Relaxed structures from a DFT study of an O vacancy near the interface of ZrO2/SiO2 on Si(001)

They can include metastable forms and reference structures, such as a clean host or a free molecule. Learned potentials proposed many of the starting structures, and made any amorphous part.

A periodic cell (H4O129Si122Zr33, charge +2), relaxed in r2SCAN:
288
Lattice="10.8885 0 0 0 10.8885 0 1.0815 -0.3679 38.1182" pbc="T T T"
O 2.867 2.739 0.152
O 8.32 8.111 0.21
Si 4.051 3.858 0.281
Si 9.457 9.271 0.277
Si 1.607 1.741 0.427
Si 2.005 7.046 0.395
Si 4.105 9.385 0.42
Si 7.2 6.97 0.5
Si 7.518 1.805 0.605
Si 9.193 3.582 0.621
Si 2.837 0.055 1.627
Si 0.245 8.154 1.565
Si 8.491 0.022 1.744
Si 5.68 2.791 1.682
Si 3.042 5.463 1.735
Si 8.315 5.389 1.812
Si 5.637 8.2 1.756
Si 0.113 2.769 1.871
Si 4.276 1.383 2.991
Si 9.788 6.8 3.011
Si 1.535 9.54 3.012
Si 1.572 4.162 3.082
Si 4.349 6.81 3.141
Si 7.037 9.574 3.062
Si 9.795 1.301 3.213
Si 6.934 4.115 3.179
Si 5.635 0.034 4.407
Si 2.935 2.743 4.402
Si 2.918 8.197 4.407
Si 8.408 8.171 4.394
Si 8.357 2.715 4.465
Si 0.221 5.495 4.46
Si 0.265 10.843 4.519
Si 5.65 5.476 4.559
Si 1.612 1.379 5.812
Si 6.987 1.369 5.802
Si 4.258 4.088 5.822
Si 9.741 4.099 5.796
Si 7.062 6.843 5.827
Si 1.574 6.851 5.8
Si 9.741 9.504 5.815
Si 4.29 9.55 5.782
Si 8.367 0.004 7.144
Si 2.958 0.024 7.19
Si 0.22 2.736 7.164
Si 5.643 2.737 7.168
Si 2.915 5.478 7.164
Si 8.398 5.457 7.193
Si 0.211 8.166 7.191
Si 5.666 8.199 7.168
Si 9.72 1.369 8.503
Si 1.567 4.123 8.52
Si 7.005 4.09 8.525
Si 4.299 6.817 8.518
Si 1.575 9.536 8.525
Si 7.032 9.554 8.531
Si 4.319 1.387 8.55
Si 9.748 6.817 8.563
Si 5.699 0.034 9.905
Si 11.06 -0.013 9.866
Si 8.352 2.715 9.891
Si 2.959 2.792 9.874
Si 5.653 5.454 9.899
Si 11.103 5.452 9.921
Si 2.955 8.188 9.893
Si 8.372 8.185 9.915
Si 1.566 1.387 11.107
Si 9.688 4.096 11.229
Si 4.359 9.542 11.229
Si 7.031 1.367 11.323
Si 4.322 4.112 11.307
Si 1.589 6.83 11.251
Si 6.994 6.824 11.258
Si 9.709 9.546 11.302
Si 2.972 0.095 12.446
Si 11.064 2.664 12.478
Si 2.968 5.522 12.644
Si 8.344 5.47 12.625
Si 11.112 8.182 12.621
Si 8.332 -0.03 12.741
Si 5.682 2.738 12.703
Si 5.685 8.192 12.675
Si 1.531 4.053 13.749
Si 1.672 9.614 13.783
Si 4.284 1.319 13.975
Si 9.787 1.334 13.968
Si 9.738 6.826 13.977
Si 7.017 4.128 14.074
Si 4.254 6.929 14.081
Si 7.003 9.493 14.199
Si 2.626 2.53 15.113
Si 10.946 5.194 15.124
Si 0.563 0.194 15.211
Si 8.734 2.977 15.247
Si 3.278 8.778 15.268
Si 5.096 10.411 15.293
Si 5.85 5.779 15.359
Si 8.244 7.858 15.512
O 1.571 1.402 15.655
O 9.853 4.093 15.725
O 7.064 6.775 15.805
H 0.853 5.822 16.202
O 3.061 3.354 16.442
O 8.182 2.208 16.577
O 11.199 10.248 16.601
H 5.375 -0.045 16.692
O 2.481 8.64 16.724
O 5.101 5.436 16.764
O 8.907 8.118 16.998
Si 1.282 9.361 17.575
O 6.491 3.603 17.939
Si 2.597 3.404 17.993
O 10.03 5.934 18.023
Si 7.865 2.757 18.068
O 1.074 4 18.114
Si 5.311 4.684 18.17
Si 9.781 7.522 18.241
O 11.22 8.261 18.28
O 2.68 1.915 18.592
O 9.236 3.498 18.558
O 3.83 4.228 18.682
Si 10.511 4.523 18.68
O 1.976 10.269 18.718
O 7.445 1.563 19.047
O 5.926 5.623 19.342
Si 2.077 0.771 19.54
O 8.997 7.751 19.673
O 0.583 1.284 19.936
O 6.65 10.132 20.036
Si 7.546 0.584 20.31
O 10.744 4.784 20.255
O 9.138 0.266 20.474
Si 6.377 5.229 20.847
O 2.961 0.584 20.881
Si 10.4 1.039 21.094
O 7.829 4.586 21.111
Si 9.194 8.019 21.265
Zr 5.974 8.844 21.356
O 5.305 4.168 21.484
O 6.35 6.681 21.586
O 10.377 8.979 21.611
O 7.116 1.235 21.723
O 3.269 5.778 21.727
O 10.024 2.422 21.927
Zr 9.72 4.488 21.852
O 4.126 8.263 21.982
O 9.329 6.622 22.141
O 7.852 8.612 22.078
O 2.865 3.16 22.185
Si 3.908 4.378 22.23
O 1.533 7.677 22.241
O 11.058 0.298 22.387
Si 3.01 7.191 22.454
O 5.354 10.34 22.652
Zr 3.17 1.036 22.791
O 11.296 4.837 23.202
Zr 0.68 9.239 23.182
Zr 7.575 6.65 23.4
O 2.576 9.978 23.362
Zr 6.606 0.898 23.612
O 4.898 1.975 23.683
O 1.622 1.828 23.799
O 3.869 4.595 23.892
Zr 10.438 1.564 24.008
O 8.858 4.894 24.03
O 6.475 5.012 23.961
O 8.427 2.06 24.116
O 3.328 7.199 24.129
O 5.874 7.641 24.126
Zr 1.861 3.846 24.191
Zr 4.435 9.223 24.217
Zr 10.423 6.047 24.812
O 11.464 7.856 24.776
O 10.65 10.644 24.838
O 8.725 7.508 24.853
O 6.253 10.189 24.986
Zr 5.004 5.949 25.065
O 3.718 0.322 25.194
Zr 7.552 3.662 25.212
O 11 3.103 25.322
O 1.37 5.479 25.563
O 6.609 1.725 25.658
Zr 4.549 2.215 25.807
O 2.729 3.05 25.954
O 5.59 4.043 26.088
Zr 2.135 7.321 26.116
O 3.725 8.753 26.135
O 6.693 6.326 26.408
O 3.757 6.014 26.646
O 8.615 9.824 26.619
O 9.729 6.012 26.69
Zr 6.821 -0.167 26.867
Zr 8.294 7.654 26.854
Zr 10.54 10.441 26.899
O 1.496 0.817 27.042
O 1.292 9.147 26.999
Zr 3.053 10.465 27.031
O 9.948 1.508 27.157
Zr 0.977 2.777 27.198
O 7.959 3.749 27.205
O 4.75 0.876 27.467
O 6.5 8.88 27.7
Zr 6.453 5.021 27.975
O 9.972 7.984 28.102
O 1.83 6.846 28.177
O 10.457 3.983 28.304
O 7.31 1.211 28.36
O 2.372 3.686 28.432
Zr 9.001 2.495 28.583
O 5.126 3.637 28.747
Zr 3.306 5.502 28.658
O 7.992 6.21 28.695
Zr 9.945 5.908 28.861
O 5.146 6.436 29.001
O 2.82 9.612 29.002
O 10.61 10.364 29.039
Zr 0.832 8.541 29.124
Zr 5.572 1.744 29.389
Zr 5.774 8.358 29.55
O 11.638 1.943 29.587
O 5.382 10.484 29.847
O 3.649 1.455 30.017
O 11.015 6.997 30.263
Zr 2.302 2.951 30.373
O 9.115 1.863 30.514
O 2.749 5.11 30.516
O 7.388 8.237 30.561
Zr 3.526 10.31 30.709
Zr 10.871 0.468 30.802
O 9.555 4.591 30.915
O 0.995 9.393 31.048
O 4.427 8.479 31.104
O 5.922 2.464 31.404
O 1.925 0.879 31.801
Zr 7.968 3.171 31.762
O 1.065 3.646 31.932
Si 10.586 4.49 32.149
Si 7.699 8.389 32.138
O 3.581 3.411 32.161
O 7.048 4.923 32.216
Zr 11.169 7.888 32.336
O 9.169 7.848 32.397
O 9.854 0.044 32.493
O 2.419 7.208 32.457
O 7.43 9.921 32.568
Si 4.863 2.592 32.661
Zr 2.543 5.175 32.674
O 11.217 5.826 32.782
O 6.501 7.558 32.944
O 3.17 9.842 32.91
O 4.252 1.125 33.033
O 7.797 1.648 32.974
Si 8.403 0.171 33.201
Si 2.738 0.491 33.181
O 4.721 5.92 33.171
Zr 4.077 7.967 33.194
O 9.744 3.594 33.275
Si 6.372 5.909 33.275
O 5.463 3.292 34.01
O 11.185 8.723 34.136
O 1.925 0.794 34.505
O 2.393 5.197 34.63
O 7.202 5.789 34.676
O 8.296 -0.008 34.822
Si 9.992 3.429 34.946
O 3.395 7.6 35.035
O 11.523 2.894 35.267
O 9.24 7.459 35.426
O 3.504 2.54 35.502
O 8.818 2.472 35.467
Si 5.135 2.781 35.547
O 9.637 4.901 35.493
Si 1.97 1.966 35.635
Si 10.729 8.14 35.567
O 6.216 1.55 35.696
Si 8.479 6.046 35.663
Si 2.408 6.447 35.66
Si 7.826 1.215 35.779
O 11.795 6.983 35.942
O 5.462 3.788 36.792
O 10.786 9.231 36.798
O 1.878 1.276 37.097
O 2.844 5.875 37.117
O 7.85 5.995 37.16
O 8.136 0.782 37.292
H 5.83 9.584 37.323
H 10.759 3.634 37.409
O 4.103 7.878 38.07

A periodic cell (H4O129Si122Zr33, charge -1, net moment 1 μB), relaxed in r2SCAN:
288
Lattice="10.8885 0 0 0 10.8885 0 1.0815 -0.3679 38.1182" pbc="T T T"
O 2.866 2.733 0.171
O 8.32 8.114 0.221
Si 4.046 3.858 0.311
Si 9.462 9.272 0.292
Si 1.605 1.734 0.441
Si 2.007 7.046 0.399
Si 4.107 9.386 0.446
Si 7.202 6.97 0.508
Si 7.519 1.803 0.6
Si 9.191 3.579 0.635
Si 2.833 0.053 1.642
Si 0.246 8.149 1.567
Si 8.488 0.021 1.745
Si 5.681 2.784 1.683
Si 3.035 5.464 1.745
Si 8.311 5.387 1.818
Si 5.639 8.192 1.767
Si 0.111 2.762 1.88
Si 4.277 1.38 3.005
Si 9.786 6.797 3.023
Si 1.533 9.533 3.026
Si 1.567 4.159 3.098
Si 7.037 9.573 3.075
Si 9.79 1.296 3.224
Si 6.932 4.109 3.188
Si 4.346 6.806 3.157
Si 5.633 0.028 4.412
Si 2.933 2.74 4.405
Si 2.915 8.192 4.413
Si 8.408 8.168 4.397
Si 8.353 2.709 4.466
Si 0.217 5.492 4.466
Si 0.262 10.837 4.522
Si 5.648 5.47 4.563
Si 1.61 1.374 5.819
Si 6.985 1.366 5.811
Si 4.254 4.083 5.833
Si 9.736 4.094 5.804
Si 1.57 6.848 5.81
Si 7.061 6.839 5.835
Si 4.286 9.545 5.793
Si 9.738 9.499 5.826
Si 8.364 -0.001 7.14
Si 2.954 0.02 7.189
Si 0.216 2.73 7.159
Si 5.639 2.731 7.166
Si 2.911 5.474 7.161
Si 8.395 5.451 7.191
Si 0.208 8.16 7.191
Si 5.663 8.193 7.165
Si 9.717 1.364 8.505
Si 1.562 4.118 8.521
Si 7 4.085 8.527
Si 4.294 6.812 8.521
Si 1.571 9.531 8.53
Si 7.029 9.55 8.533
Si 4.315 1.382 8.554
Si 9.745 6.81 8.567
Si 5.694 0.026 9.896
Si 11.056 -0.017 9.856
Si 8.348 2.71 9.879
Si 2.954 2.787 9.863
Si 5.648 5.448 9.888
Si 11.097 5.444 9.913
Si 2.952 8.182 9.884
Si 8.367 8.179 9.905
Si 1.56 1.384 11.103
Si 9.682 4.086 11.228
Si 1.585 6.822 11.248
Si 4.354 9.537 11.228
Si 7.026 1.362 11.317
Si 4.316 4.107 11.302
Si 6.989 6.817 11.252
Si 9.704 9.54 11.296
Si 2.967 0.09 12.428
Si 11.059 2.658 12.463
Si 2.964 5.516 12.635
Si 8.337 5.462 12.606
Si 11.107 8.176 12.606
Si 8.328 -0.036 12.725
Si 5.676 2.732 12.688
Si 5.679 8.182 12.66
Si 1.527 4.043 13.745
Si 1.667 9.612 13.773
Si 4.275 1.316 13.963
Si 9.781 1.33 13.961
Si 9.729 6.819 13.963
Si 7.01 4.123 14.065
Si 4.252 6.92 14.079
Si 6.999 9.483 14.185
Si 2.62 2.52 15.103
Si 10.935 5.187 15.105
Si 0.554 0.186 15.192
Si 8.724 2.972 15.228
Si 3.274 8.775 15.249
Si 5.089 10.402 15.268
Si 5.845 5.768 15.35
Si 8.238 7.85 15.492
O 1.565 1.391 15.645
O 9.842 4.089 15.714
O 7.057 6.768 15.802
H 0.835 5.817 16.187
O 3.051 3.331 16.445
O 8.175 2.2 16.561
O 11.191 10.246 16.59
H 5.364 -0.055 16.67
O 2.481 8.649 16.714
O 5.107 5.416 16.761
O 8.906 8.111 16.979
Si 1.278 9.364 17.564
O 6.476 3.571 17.937
Si 2.581 3.392 17.994
O 10.02 5.931 18.024
Si 7.86 2.736 18.058
O 1.062 4 18.107
Si 5.308 4.664 18.17
Si 9.775 7.522 18.23
O 11.219 8.254 18.258
O 9.227 3.491 18.541
O 2.649 1.91 18.61
O 3.821 4.215 18.674
Si 10.499 4.518 18.685
O 1.964 10.269 18.714
O 7.455 1.527 19.024
O 5.929 5.596 19.34
Si 2.055 0.76 19.563
O 8.992 7.772 19.654
O 11.443 1.255 19.953
O 6.633 10.117 20.035
Si 7.523 0.574 20.315
O 10.735 4.771 20.254
O 9.113 0.262 20.505
O 2.939 0.573 20.897
Si 6.383 5.218 20.855
Si 10.379 1.033 21.128
O 7.831 4.561 21.103
Si 9.191 8.026 21.254
Zr 5.962 8.836 21.378
O 5.297 4.17 21.488
O 6.369 6.684 21.563
O 10.391 8.966 21.593
O 7.065 1.243 21.703
O 3.26 5.763 21.736
O 10.026 2.428 21.938
Zr 9.725 4.486 21.878
O 4.11 8.243 21.938
O 9.313 6.618 22.103
O 7.86 8.626 22.076
O 2.869 3.148 22.201
Si 3.906 4.371 22.256
O 1.525 7.66 22.251
O 11.022 0.286 22.417
Si 3.004 7.181 22.459
O 5.317 10.34 22.642
Zr 3.169 1.028 22.823
O 11.305 4.838 23.211
Zr 0.666 9.221 23.202
Zr 7.589 6.662 23.408
O 2.557 9.959 23.361
Zr 6.588 0.88 23.613
O 4.894 1.98 23.679
O 1.613 1.815 23.81
O 3.864 4.599 23.909
O 6.468 5.029 23.911
O 8.862 4.89 24.007
Zr 10.432 1.545 24.065
O 8.416 2.017 24.085
O 3.34 7.208 24.126
O 5.88 7.653 24.099
Zr 1.859 3.837 24.226
Zr 4.421 9.222 24.23
O 8.753 7.488 24.85
O 11.469 7.831 24.783
O 10.649 10.61 24.846
Zr 10.422 6.021 24.856
O 6.252 10.166 24.955
Zr 5.034 5.951 25.084
O 3.721 0.314 25.166
Zr 7.516 3.642 25.151
O 10.995 3.116 25.332
O 6.595 1.697 25.639
O 1.384 5.474 25.584
Zr 4.543 2.213 25.832
O 2.719 3.035 25.975
O 5.584 4.024 26.047
Zr 2.142 7.319 26.14
O 3.73 8.756 26.142
O 6.728 6.287 26.382
O 3.764 6.022 26.635
O 8.596 9.807 26.619
O 9.748 6 26.725
Zr 6.788 -0.197 26.865
Zr 8.293 7.638 26.876
Zr 10.511 10.457 26.93
O 1.492 0.809 27.004
O 1.29 9.143 27.007
Zr 3.035 10.468 27.039
O 9.948 1.505 27.142
O 8.003 3.759 27.066
Zr 0.942 2.766 27.254
O 4.743 0.869 27.461
O 6.484 8.844 27.685
Zr 6.53 4.941 28.016
O 9.981 7.982 28.12
O 1.907 6.88 28.208
O 7.337 1.152 28.299
O 10.454 3.967 28.345
O 2.353 3.723 28.442
Zr 8.901 2.529 28.598
O 5.063 3.648 28.675
Zr 3.37 5.49 28.651
O 7.961 6.335 28.665
Zr 9.888 5.872 28.917
O 5.198 6.411 29.003
O 2.809 9.674 29.013
O 10.617 10.363 29.041
Zr 0.827 8.523 29.129
Zr 5.662 1.818 29.394
O 0.889 1.892 29.527
Zr 5.822 8.319 29.549
O 5.437 10.481 29.831
O 3.733 1.487 30.081
O 11.016 6.976 30.279
Zr 2.361 2.954 30.368
O 9.271 1.909 30.503
O 2.88 5.11 30.538
O 7.425 8.241 30.586
Zr 3.604 10.344 30.687
Zr 10.891 0.507 30.776
O 9.523 4.676 30.935
O 4.456 8.471 31.085
O 0.964 9.38 31.055
O 5.841 2.558 31.429
Zr 7.89 3.214 31.587
O 1.945 0.89 31.81
O 1.042 3.7 31.837
Si 10.564 4.512 32.148
O 7.054 4.972 32.204
Si 7.705 8.417 32.163
O 3.496 3.392 32.273
Zr 11.163 7.908 32.335
O 2.413 7.229 32.448
O 9.86 0.058 32.473
O 9.166 7.866 32.45
O 7.427 9.953 32.56
Si 4.832 2.626 32.71
Zr 2.501 5.193 32.652
O 11.217 5.837 32.802
O 7.792 1.692 32.854
O 3.211 9.857 32.896
O 6.503 7.592 32.97
Si 8.4 0.235 33.143
O 4.276 1.14 33.093
Si 2.76 0.499 33.18
O 4.734 5.94 33.176
Zr 4.085 7.97 33.168
O 9.79 3.601 33.286
Si 6.383 5.934 33.276
O 5.451 3.333 34.049
O 11.207 8.736 34.151
O 1.945 0.791 34.513
O 2.407 5.217 34.625
O 7.22 5.81 34.679
O 8.287 0.067 34.772
Si 10.005 3.449 34.933
O 3.408 7.622 35.031
O 11.527 2.89 35.291
O 9.258 7.473 35.447
O 8.812 2.518 35.471
O 3.502 2.551 35.541
O 9.661 4.92 35.505
Si 1.973 1.96 35.645
Si 5.129 2.809 35.574
Si 10.751 8.15 35.575
O 6.217 1.584 35.722
Si 8.497 6.057 35.665
Si 2.43 6.463 35.652
Si 7.83 1.255 35.768
O 11.818 6.998 35.961
O 5.452 3.809 36.826
O 10.796 9.237 36.816
O 1.882 1.262 37.109
O 2.867 5.885 37.112
O 7.86 6.001 37.163
O 8.16 0.792 37.272
H 10.76 3.631 37.425
H 5.838 9.591 37.354
O 4.107 7.883 38.085

A periodic cell (H4O129Si122Zr33), relaxed in r2SCAN:
288
Lattice="10.8885 0 0 0 10.8885 0 1.0815 -0.3679 38.1182" pbc="T T T"
O 2.861 2.736 0.157
O 8.315 8.114 0.213
Si 4.041 3.86 0.297
Si 9.455 9.273 0.287
Si 1.598 1.74 0.432
Si 1.999 7.048 0.399
Si 4.099 9.386 0.433
Si 7.196 6.971 0.504
Si 7.513 1.805 0.591
Si 9.186 3.582 0.623
Si 2.827 0.055 1.63
Si 0.239 8.152 1.563
Si 8.482 0.024 1.738
Si 5.676 2.786 1.673
Si 3.032 5.465 1.738
Si 8.306 5.389 1.81
Si 5.632 8.196 1.758
Si 0.105 2.767 1.871
Si 4.271 1.382 2.995
Si 9.781 6.798 3.017
Si 1.529 9.536 3.018
Si 1.563 4.161 3.09
Si 4.342 6.808 3.148
Si 7.031 9.575 3.066
Si 9.786 1.3 3.215
Si 6.928 4.109 3.179
Si 5.628 0.03 4.405
Si 2.929 2.741 4.398
Si 2.911 8.194 4.407
Si 8.402 8.17 4.391
Si 8.35 2.711 4.462
Si 0.214 5.493 4.46
Si 0.257 10.841 4.516
Si 5.645 5.471 4.556
Si 1.606 1.376 5.813
Si 6.98 1.367 5.805
Si 4.251 4.085 5.825
Si 9.733 4.096 5.799
Si 1.567 6.849 5.805
Si 7.057 6.84 5.829
Si 4.283 9.546 5.787
Si 9.733 9.502 5.819
Si 8.36 0 7.14
Si 2.95 0.021 7.186
Si 0.213 2.732 7.158
Si 5.636 2.733 7.164
Si 2.908 5.475 7.16
Si 8.392 5.453 7.189
Si 0.204 8.163 7.189
Si 5.66 8.195 7.164
Si 9.715 1.365 8.505
Si 1.56 4.119 8.521
Si 6.998 4.086 8.526
Si 4.292 6.812 8.521
Si 1.568 9.532 8.528
Si 7.026 9.55 8.533
Si 4.313 1.383 8.552
Si 9.742 6.811 8.566
Si 5.692 0.029 9.9
Si 11.054 -0.017 9.861
Si 8.346 2.711 9.883
Si 2.953 2.788 9.868
Si 5.646 5.449 9.893
Si 11.096 5.446 9.916
Si 2.948 8.183 9.888
Si 8.365 8.181 9.909
Si 1.559 1.385 11.108
Si 9.681 4.088 11.231
Si 4.351 9.539 11.231
Si 7.025 1.363 11.322
Si 4.315 4.108 11.307
Si 1.582 6.824 11.252
Si 6.987 6.819 11.258
Si 9.703 9.541 11.301
Si 2.965 0.09 12.437
Si 11.058 2.66 12.472
Si 2.962 5.517 12.641
Si 8.336 5.464 12.615
Si 11.106 8.178 12.615
Si 8.326 -0.034 12.734
Si 5.675 2.732 12.696
Si 5.677 8.185 12.668
Si 1.526 4.045 13.752
Si 1.666 9.612 13.783
Si 4.276 1.315 13.971
Si 9.78 1.331 13.969
Si 9.73 6.82 13.973
Si 7.009 4.124 14.074
Si 4.25 6.921 14.086
Si 6.997 9.486 14.195
Si 2.621 2.521 15.11
Si 10.936 5.189 15.115
Si 0.554 0.189 15.203
Si 8.725 2.973 15.237
Si 3.273 8.774 15.259
Si 5.088 10.403 15.282
Si 5.844 5.77 15.357
Si 8.237 7.852 15.502
O 1.564 1.394 15.655
O 9.842 4.09 15.723
O 7.055 6.77 15.808
H 0.839 5.818 16.196
O 3.054 3.337 16.448
O 8.175 2.202 16.57
O 11.19 10.248 16.6
H 5.362 -0.052 16.683
O 2.478 8.646 16.722
O 5.104 5.422 16.768
O 8.903 8.11 16.991
Si 1.276 9.362 17.571
O 6.483 3.582 17.945
Si 2.587 3.393 17.997
O 10.023 5.929 18.028
Si 7.862 2.742 18.065
O 1.066 3.997 18.114
Si 5.308 4.669 18.175
Si 9.775 7.519 18.237
O 11.216 8.255 18.269
O 2.661 1.908 18.608
O 9.23 3.49 18.553
O 3.824 4.215 18.682
Si 10.503 4.517 18.687
O 1.965 10.266 18.722
O 7.452 1.537 19.035
O 5.924 5.602 19.349
Si 2.062 0.762 19.559
O 8.992 7.758 19.666
O 11.453 1.267 19.951
O 6.642 10.119 20.038
Si 7.533 0.576 20.317
O 10.738 4.772 20.259
O 9.123 0.262 20.5
O 2.945 0.575 20.897
Si 6.379 5.217 20.859
Si 10.388 1.033 21.121
O 7.831 4.569 21.114
Si 9.194 8.018 21.262
Zr 5.97 8.835 21.37
O 5.302 4.163 21.497
O 6.361 6.678 21.58
O 10.388 8.967 21.6
O 7.083 1.239 21.713
O 3.269 5.762 21.744
O 10.026 2.421 21.942
Zr 9.725 4.481 21.874
O 4.121 8.245 21.969
O 9.323 6.617 22.125
O 7.858 8.615 22.081
O 2.868 3.148 22.207
Si 3.91 4.367 22.26
O 1.531 7.66 22.251
O 11.04 0.287 22.41
Si 3.009 7.178 22.467
O 5.337 10.331 22.647
Zr 3.166 1.027 22.818
O 11.305 4.83 23.212
Zr 0.672 9.223 23.196
Zr 7.584 6.649 23.409
O 2.564 9.96 23.364
Zr 6.595 0.883 23.616
O 4.896 1.973 23.68
O 1.616 1.814 23.817
O 3.869 4.589 23.917
O 6.473 5.016 23.939
O 8.863 4.886 24.018
Zr 10.434 1.545 24.052
O 8.42 2.028 24.099
O 3.337 7.199 24.136
O 5.882 7.638 24.126
Zr 1.86 3.835 24.225
Zr 4.427 9.215 24.225
Zr 10.427 6.027 24.838
O 11.466 7.838 24.781
O 10.643 10.611 24.84
O 8.738 7.482 24.862
O 6.25 10.167 24.968
Zr 5.028 5.945 25.091
O 3.72 0.314 25.174
Zr 7.532 3.643 25.179
O 10.995 3.106 25.337
O 6.6 1.699 25.649
O 1.384 5.474 25.576
Zr 4.544 2.21 25.823
O 2.721 3.033 25.982
O 5.589 4.023 26.073
Zr 2.139 7.318 26.136
O 3.726 8.756 26.143
O 6.718 6.282 26.416
O 3.761 6.021 26.645
O 8.598 9.789 26.621
O 9.761 6.002 26.714
Zr 6.799 -0.208 26.866
Zr 8.296 7.616 26.878
Zr 10.514 10.438 26.917
O 1.48 0.805 27.008
O 1.288 9.141 27.006
Zr 3.037 10.469 27.033
O 9.926 1.489 27.13
O 7.991 3.755 27.116
Zr 0.947 2.759 27.245
O 4.736 0.877 27.465
O 6.485 8.843 27.694
Zr 6.497 4.938 28.024
O 9.978 7.973 28.128
O 1.876 6.867 28.199
O 7.314 1.149 28.325
O 10.423 3.954 28.339
O 2.322 3.732 28.442
Zr 8.922 2.493 28.587
O 5.022 3.658 28.688
Zr 3.352 5.492 28.657
O 8.003 6.231 28.692
Zr 9.938 5.886 28.903
O 5.191 6.414 29.003
O 2.813 9.661 29.01
O 10.61 10.362 29.038
Zr 0.835 8.535 29.132
Zr 5.631 1.817 29.383
O 0.854 1.899 29.534
Zr 5.789 8.337 29.554
O 5.416 10.49 29.84
O 3.707 1.488 30.056
O 11.035 6.986 30.28
Zr 2.34 2.958 30.368
O 9.223 1.885 30.495
O 2.841 5.117 30.535
O 7.404 8.226 30.566
Zr 3.58 10.346 30.695
Zr 10.886 0.496 30.784
O 9.534 4.655 30.912
O 4.434 8.478 31.092
O 0.971 9.392 31.054
O 5.86 2.528 31.413
Zr 7.905 3.22 31.62
O 1.939 0.893 31.803
O 1.043 3.684 31.861
Si 10.565 4.509 32.14
Si 7.701 8.41 32.142
O 3.519 3.4 32.237
O 7.049 4.966 32.206
Zr 11.165 7.907 32.339
O 9.165 7.865 32.42
O 9.857 0.063 32.477
O 2.409 7.226 32.456
O 7.429 9.95 32.535
Si 4.839 2.616 32.692
Zr 2.508 5.19 32.661
O 11.212 5.835 32.791
O 7.787 1.687 32.865
O 3.19 9.856 32.901
O 6.5 7.59 32.958
Si 8.392 0.226 33.143
O 4.266 1.135 33.068
Si 2.749 0.501 33.18
O 4.726 5.941 33.173
Zr 4.075 7.974 33.181
O 9.763 3.606 33.268
Si 6.375 5.936 33.275
O 5.45 3.322 34.032
O 11.194 8.737 34.147
O 1.932 0.797 34.507
O 2.398 5.214 34.627
O 7.207 5.811 34.677
O 8.269 0.051 34.768
Si 9.989 3.446 34.923
O 3.397 7.618 35.034
O 11.514 2.894 35.27
O 9.246 7.472 35.437
O 8.8 2.508 35.452
O 3.493 2.555 35.519
O 9.645 4.917 35.491
Si 1.962 1.969 35.636
Si 5.121 2.805 35.562
Si 10.737 8.151 35.574
O 6.205 1.577 35.711
Si 8.485 6.057 35.662
Si 2.416 6.46 35.657
Si 7.817 1.246 35.76
O 11.803 6.995 35.952
O 5.446 3.809 36.811
O 10.787 9.239 36.81
O 1.871 1.275 37.099
O 2.85 5.882 37.114
O 7.853 6 37.16
O 8.152 0.792 37.264
H 5.829 9.588 37.339
H 10.753 3.634 37.412
O 4.098 7.882 38.076
